Simulation summary

| Compound | Method | Remark | Standard deviation across sites of the occupied Kohn–Sham defect state energy, in the -1 charge state [eV] |
|---|---|---|---|
| O vacancy capturing one H in amorphous In-Ta-O (In:Ta = 5:1) | r2SCAN | a learned potential made the glass; not checked against measurements; leaves out levels buried in the valence band | 0.16 |